crystal  case  theory  remark  electron-impact ionisation rate coefficient for Maxwellian electrons at kT = 2 eV [m³/s]  electron-impact ionisation rate coefficient for Maxwellian electrons at kT = 3 eV [m³/s]  electron-impact ionisation rate coefficient for Maxwellian electrons at kT = 5 eV [m³/s]  electron-impact ionisation rate coefficient for Maxwellian electrons at kT = 10 eV [m³/s]
gaseous Ga(NHMe)  name: (methylamido)gallium  binary-encounter-Bethe (BEB) theory on G0W0 levels//ωB97X-D3(BJ)  not checked against measurements  5.2e-16  3.2e-15  1.7e-14  7.3e-14
gaseous YH(tBu)2  name: bis(tert-butyl)hydridoyttrium  binary-encounter-Bethe (BEB) theory on Hartree-Fock orbitals with an ωB97M-V threshold  not checked against measurements  1.4e-15  8.3e-15  4.4e-14  2e-13
gaseous GaBr3(C2H4)  name: tribromo(ethylene)gallium  binary-encounter-Bethe (BEB) theory on G0W0 levels//ωB97X-D3(BJ)  not checked against measurements  6.3e-16  5.3e-15  3.3e-14  1.6e-13
gaseous Zn(dmp)2  name: bis(3-dimethylaminopropyl)zinc  binary-encounter-Bethe (BEB) theory on G0W0 levels//ωB97X-D3(BJ)  not checked against measurements  1.4e-15  9.1e-15  5.2e-14  2.6e-13
gaseous Si(OMe)3(O2CH)  name: (formato)trimethoxysilane  binary-encounter-Bethe (BEB) theory on G0W0 levels//ωB97X-D3(BJ)  not checked against measurements  2.5e-16  2.6e-15  2e-14  1.2e-13
gaseous As(NH2)(OtBu)2  name: aminobis(tert-butoxy)arsine  binary-encounter-Bethe (BEB) theory on Hartree-Fock orbitals with an ωB97M-V threshold  not checked against measurements  4.8e-16  4.2e-15  3.1e-14  1.8e-13
gaseous Ru(acac)(CO)  name: (acetylacetonato)(carbonyl)ruthenium  binary-encounter-Bethe (BEB) theory on G0W0 levels//ωB97X-D3(BJ)  not checked against measurements  1.2e-15  7.6e-15  4e-14  1.9e-13
gaseous TiEtCl2  name: dichloro(ethyl)titanium  binary-encounter-Bethe (BEB) theory on G0W0 levels//ωB97X-D3(BJ)  not checked against measurements  4.4e-16  3.6e-15  2.4e-14  1.2e-13
gaseous Hf(SH)4  name: tetrakis(sulfanyl)hafnium  binary-encounter-Bethe (BEB) theory on G0W0 levels//ωB97X-D3(BJ)  not checked against measurements  7.7e-16  6.1e-15  3.7e-14  1.8e-13
gaseous Sn(OtBu)2  name: bis(tert-butoxo)tin  binary-encounter-Bethe (BEB) theory on G0W0 levels//ωB97X-D3(BJ)  not checked against measurements  7.4e-16  6.1e-15  4.1e-14  2.2e-13
gaseous RhI  name: rhodium monoiodide  binary-encounter-Bethe (BEB) theory on G0W0 levels//ωB97X-D3(BJ)  not checked against measurements  1e-15  6.3e-15  3e-14  1.2e-13
gaseous SOF  name: fluorooxosulfur  binary-encounter-Bethe (BEB) theory on G0W0 levels//ωB97X-D3(BJ)  not checked against measurements  6.1e-17  5.8e-16  4.6e-15  2.9e-14
gaseous CoCp(C2Me2)(CO)  name: (2-butyne)(carbonyl)(cyclopentadienyl)cobalt  binary-encounter-Bethe (BEB) theory on Hartree-Fock orbitals with an ωB97M-V threshold  not checked against measurements; its ionization threshold is unsure  1.1e-15  6.3e-15  3.4e-14  1.7e-13
gaseous GaHCl2  name: dichlorohydridogallium  binary-encounter-Bethe (BEB) theory on G0W0 levels//ωB97X-D3(BJ)  not checked against measurements  1.7e-16  1.7e-15  1.3e-14  6.9e-14
gaseous SiF3Br  name: bromotrifluorosilane  binary-encounter-Bethe (BEB) theory on G0W0 levels//ωB97X-D3(BJ)  not checked against measurements  7.8e-17  8.9e-16  7.6e-15  4.9e-14
gaseous GeHF2Cl  name: chlorodifluorogermane  binary-encounter-Bethe (BEB) theory on G0W0 levels//ωB97X-D3(BJ)  not checked against measurements  5.7e-17  7.4e-16  6.8e-15  4.5e-14
gaseous Rh(MeCp)(cod)  name: (1,5-cyclooctadiene)(methylcyclopentadienyl)rhodium  binary-encounter-Bethe (BEB) theory on G0W0 levels//ωB97X-D3(BJ)  not checked against measurements  2.6e-15  1.5e-14  7.8e-14  3.5e-13
gaseous GaH(OH)2  name: hydridodihydroxogallium  binary-encounter-Bethe (BEB) theory on G0W0 levels//ωB97X-D3(BJ)  not checked against measurements  9.4e-17  9.8e-16  7.5e-15  4.3e-14
gaseous RuS3  name: ruthenium trisulfide  binary-encounter-Bethe (BEB) theory on G0W0 levels//ωB97X-D3(BJ)  not checked against measurements  7.2e-16  5.4e-15  3.1e-14  1.4e-13
gaseous MoF2(NH2)  name: amidodifluoromolybdenum  binary-encounter-Bethe (BEB) theory on G0W0 levels//ωB97X-D3(BJ)  not checked against measurements  2.8e-16  2.1e-15  1.3e-14  6.6e-14
gaseous Sb(NHMe)3  name: tris(methylamido)antimony  binary-encounter-Bethe (BEB) theory on G0W0 levels//ωB97X-D3(BJ)  not checked against measurements  9.7e-16  6.4e-15  3.6e-14  1.7e-13
gaseous SiClI  name: chloroiodosilylene  binary-encounter-Bethe (BEB) theory on G0W0 levels//ωB97X-D3(BJ)  not checked against measurements  5.8e-16  4.3e-15  2.4e-14  1.1e-13
gaseous InH3(py)  name: trihydrido(pyridine)indium  binary-encounter-Bethe (BEB) theory on G0W0 levels//ωB97X-D3(BJ)  not checked against measurements  6.2e-16  4.6e-15  2.7e-14  1.3e-13
gaseous MnBr3  name: manganese tribromide  binary-encounter-Bethe (BEB) theory on G0W0 levels//ωB97X-D3(BJ)  not checked against measurements  4.7e-16  4e-15  2.6e-14  1.2e-13